First-principles data

We ran r²SCAN+rVV10 on CsHgSbTe$_{3}$ in Cmc2$_{1}$ and found that its electrons per atom (filled shells, Cs 5p) is 6.0, its band centre from the valence band top (filled shells, Cs 5p) is -8.75 eV, its electrons per atom (filled shells, Hg 5d) is 10, its band centre from the valence band top (filled shells, Hg 5d) is -6.91 eV, its electrons per atom (filled shells, Sb 5s) is 1.9 and its band centre from the valence band top (filled shells, Sb 5s) is -8.64 eV.
We ran r²SCAN on LaCu$_{2}$Zn$_{10}$ in Fmmm and found that its electrons per atom (filled shells, La 5d) is 3.4, its band centre from the Fermi level (filled shells, La 5d) is -2.07 eV, its electrons per atom (filled shells, La 4f) is 0.2, its band centre from the Fermi level (filled shells, La 4f) is -1.94 eV, its electrons per atom (filled shells, Cu 3d) is 9.8 and its band centre from the Fermi level (filled shells, Cu 3d) is -3.26 eV.
We ran r²SCAN on MgRuAl in I4mm and found that its electrons per atom (filled shells, Ru 4d) is 7.9, its band centre from the Fermi level (filled shells, Ru 4d) is -1.84 eV, its electrons per atom (filled shells, Al 3p) is 2.4 and its band centre from the Fermi level (filled shells, Al 3p) is -3.20 eV.
When orthorhombic NdNi2In in Pmma, no. 51 is calculated with r²SCAN, the electrons per atom (filled shells, Nd 5d) is 2.4, the band centre from the Fermi level (filled shells, Nd 5d) is -2.43 eV, the electrons per atom (filled shells, Ni 3d) is 8.9, the band centre from the Fermi level (filled shells, Ni 3d) is -1.79 eV, the electrons per atom (filled shells, In 5s) is 1.2 and the band centre from the Fermi level (filled shells, In 5s) is -6.01 eV.
When Y$_{3}$Ga$_{2}$Al$_{3}$ in Cmcm is calculated with r²SCAN, the electrons per atom (filled shells, Al 3p) is 2.2 and the band centre from the Fermi level (filled shells, Al 3p) is -2.71 eV.
We ran r²SCAN on V8Ge2C3N3 in P-3m1 and found that its electrons per atom (filled shells, C 2p) is 3.3, its band centre from the Fermi level (filled shells, C 2p) is -4.61 eV, its electrons per atom (filled shells, N 2p) is 4.2 and its band centre from the Fermi level (filled shells, N 2p) is -5.76 eV.
When Ca$_{2}$Au$_{3}$Al$_{4}$Sn in P$\bar{4}$m2 is calculated with r²SCAN, the electrons per atom (filled shells, Au 5d) is 9.6, the band centre from the Fermi level (filled shells, Au 5d) is -5.52 eV, the electrons per atom (filled shells, Al 3p) is 2.5, the band centre from the Fermi level (filled shells, Al 3p) is -3.21 eV, the electrons per atom (filled shells, Sn 5s) is 1.3 and the band centre from the Fermi level (filled shells, Sn 5s) is -7.98 eV.
We ran r²SCAN on elpasolite LuKCs2F6 and found that its electrons per atom (filled shells, Cs 5p) is 5.9, its band centre from the valence band top (filled shells, Cs 5p) is -5.74 eV, its electrons per atom (filled shells, K 3p) is 6.0, its band centre from the valence band top (filled shells, K 3p) is -9.98 eV, its electrons per atom (filled shells, Lu 5d) is 1.1 and its band centre from the valence band top (filled shells, Lu 5d) is -2.46 eV.
We ran r²SCAN on Hf3Fe2Pd2As4 in Pm and found that its electrons per atom (filled shells, Hf 5d) is 3.1, its band centre from the Fermi level (filled shells, Hf 5d) is -3.24 eV, its electrons per atom (filled shells, Fe 3d) is 6.8, its band centre from the Fermi level (filled shells, Fe 3d) is -2.75 eV, its electrons per atom (filled shells, Pd 4d) is 9.2 and its band centre from the Fermi level (filled shells, Pd 4d) is -3.78 eV.
We ran r²SCAN+rVV10 on CsTlTiCl$_{6}$ in P312 and found that its electrons per atom (filled shells, Cl 3p) is 5.4 and its band centre from the valence band top (filled shells, Cl 3p) is -1.83 eV.
We ran r²SCAN+U+rVV10 on K$_{2}$NaVI$_{6}$ in R$\bar{3}$ and found that its electrons per atom (filled shells, K 3p) is 6.0, its band centre from the valence band top (filled shells, K 3p) is -12.98 eV, its electrons per atom (filled shells, V 3d) is 3.5, its band centre from the valence band top (filled shells, V 3d) is -1.71 eV, its electrons per atom (filled shells, I 5p) is 5.5 and its band centre from the valence band top (filled shells, I 5p) is -1.42 eV.
When C14H15N5O6 in Pc is calculated with r²SCAN+rVV10, the electrons per atom (filled shells, C 2p) is 2.6, the band centre from the valence band top (filled shells, C 2p) is -5.22 eV, the electrons per atom (filled shells, H 1s) is 0.6, the band centre from the valence band top (filled shells, H 1s) is -5.97 eV, the electrons per atom (filled shells, O 2p) is 4.6 and the band centre from the valence band top (filled shells, O 2p) is -3.94 eV.
When NaCaPS4 in P21/m is calculated with r²SCAN, the electrons per atom (filled shells, P 3p) is 2.8, the electrons per atom (filled shells, S 3p) is 4.8 and the band centre from the valence band top (filled shells, S 3p) is -2.01 eV.
We ran r²SCAN+rVV10 on CsRbGeOSeS in C2/m and found that its electrons per atom (filled shells, Cs 5p) is 6.0, its band centre from the valence band top (filled shells, Cs 5p) is -7.32 eV, its electrons per atom (filled shells, Rb 4p) is 6.0, its band centre from the valence band top (filled shells, Rb 4p) is -10.08 eV, its electrons per atom (filled shells, Ge 4s) is 0.9 and its band centre from the valence band top (filled shells, Ge 4s) is -8.44 eV.
When Cs2PoI6 in Fm-3m is calculated with r²SCAN+rVV10, the electrons per atom (filled shells, Cs 5p) is 6.0, the band centre from the valence band top (filled shells, Cs 5p) is -7.41 eV, the electrons per atom (filled shells, Po 6p) is 3.1, the electrons per atom (filled shells, I 5p) is 5.4 and the band centre from the valence band top (filled shells, I 5p) is -1.19 eV.
When AuCr$_{2}$Te$_{4}$ in Fd$\bar{3}$m is calculated with r²SCAN+rVV10, the electrons per atom (filled shells, Te 5p) is 4.4 and the band centre from the Fermi level (filled shells, Te 5p) is -2.88 eV.